The band of the torsion of SeH bonded to Hf (one mode per cell) at the reacting site after the step O-HfCl3* + H2Se → O-HfCl2(SeH)* + HCl (earlier: HfCl4 binds at O-H and loses Cl as HCl) on Q³ α-cristobalite SiO$_{2}$(101) surface (4.9 SiOH nm⁻²) (slab model with a cell area of 1.6 nm²) was studied in DFT (PBEsol) (remark: not checked against measurements; the product may have lower forms; less sure, as it couples to atoms that were held), where its infrared intensity I$_{⊥}$ (per cell, field perpendicular to the surface plane) equals 0.1 km/mol.
Within PBEsol ΔSCF on HSE06+D3(BJ) geometries, an O atom (bonded to 1 O at 1.46 Å and 2 Hf at 2.25 to 2.26 Å; 0.0 Å from the defect's centre; 1.5 Å into the amorphous HfO2 from the interface) at an O dangling bond (backed by three Hf) (charge +1; 1.5 Å into the amorphous HfO2 from the interface) in a stack of single-layer MoS$_{2}$ with an amorphous HfO$_{2}$ overlayer (remark: atoms' shifts narrowly missed their lab check; one small model of the interface; the defect has rebonded away from its first site) is found to have an O 1s core-level shift with respect to the mean binding energy in the interior of a-HfO$_{2}$ without the defect of 2.26 eV, an initial-state (IS) core-level shift ΔE$_{IS}$ of O 1s, with the mean binding energy inside the defect-free amorphous HfO$_{2}$ taken as zero of 2.60 eV and an O 1s binding energy shift arising from final-state effects, relative to the average line inside the amorphous HfO$_{2}$ in the absence of the defect of -0.34 eV.
Within TASK, V_Si near the interface of HfO$_{2}$/SiO$_{2}$ on Si$_{0.75}$Ge$_{0.25}$(001) strained to Si (3.1 Å from interface 4 toward the Si$_{0.75}$Ge$_{0.25}$ bulk, bottom (001) Si$_{0.75}$Ge$_{0.25}$/SiO$_{2}$ boundary, bonds to 2 Ge + 2 Si) (remark: one site in one model; not converged with the cell's size; the same calculation in HSE06 missed its lab check) is found to have an E(-1/-2) − E$_{V}$, with E$_{V}$ of Si$_{0.75}$Ge$_{0.25}$ of 0.52 eV.
adsorbed MoO$_{2}$Cl$_{2}$ on the Si-terminated (110) surface of Mo$_{3}$Si at a preadsorbed Si coverage of 8.9 atoms nm⁻² (periodic surface cell of 1.35 square nanometres) was studied in RPBE//rev-vdW-DF2 (remark: the same calculation in rev-vdW-DF2 missed its lab check on clean surfaces; an adsorbed state may be short-lived; it may split as it lands), where its weakening of adsorption relative to the clean surface (positive if weaker) equals -0.04 eV.
Within RPBE ΔSCF on r2SCAN+rVV10 geometries, an N atom (in C3H8N; bonded to 2 C, and to Ti of the surface) of reacted Ti(NEtMe)4 (split into C9H24N3Ti (on Si and Ti) and C3H8N (on Ti)) on clean C54 TiSi$_{2}$(001) surface (θ = 0.64 nm⁻²) (remark: its lab check passed, but had no case like this; the thin slab distorts; the surface is metastable, as it has a lower form; other products may be lower) is found to have a BE(N 1s) relative to the Fermi edge with single-line experimental calibration of 397.54 eV.
$\mathrm{La_{Ga}}$ in gallium nitride (defect charge +1, spin moment 1 μ$_{B}$, n$_{def}$ = 1×10²⁰ cm⁻³, scattering by free carriers excluded, direction-averaged) was studied in r2SCAN + T-matrix and Boltzmann transport (remark: this method missed its lab check on dopants that give free carriers; the defect's scattering is probably a little low; leaves out scattering by the defect's spin or reorientation; rough, as its electronic state depends on the k-points; sensitive to a small gap between the defect's levels), where its κ$_{lat}$ at 300 K with the defect modeled as a pure force-constant perturbation equals 76.1 W/(m K).
Within PBEsol on rescaled r2SCAN geometries, cleavage on the (010) plane of Ga2O3 (space group C2/m) (β-gallia-type structure, axes b < c < a, β = 104°, cut between atomic planes 1.52 Å apart, with Ga and O outermost on both sides) (remark: not checked against measurements) is found to have an unrelaxed cleavage energy (total for both faces) of 4.65 J/m^2 and an ideal cleavage strength (rigid separation, estimated at the opening where the r2SCAN stress peaks) of 37.1 GPa.
a free-standing (110) film of 6 cation layers cut from rutile (P42/mnm) GeO2 (2×1 cell, bare) was studied in one-shot HSE06 on r2SCAN+rVV10 orbitals and geometries (remark: this method missed its lab check; the k-mesh can miss a band edge), where its ionisation energy from the bulk band edge (mean of both faces) equals 9.39 eV.